{"formula": "TaRhCoPt", "sg": "Pmmm, orthorhombic", "case": "uniaxially strained by +0.5% along [001]", "xc": "r2SCAN-L", "net magnetization [μB/atom]": 0.2}
{"formula": "CuCo5", "sg": "Cmmm", "case": "+2.25% biaxial strain in the (100) plane", "xc": "HSE", "net magnetization [μB/atom]": 1.6}
{"formula": "UBi2", "sg": "Pnma", "xc": "v2-sregTM", "net magnetization [μB/atom]": 0.8}
{"formula": "FeRh2S4", "sg": "P-1", "case": "+2% uniaxial strain along [001], other dimensions held", "xc": "r²SCAN", "net magnetization [μB/atom]": 0.0}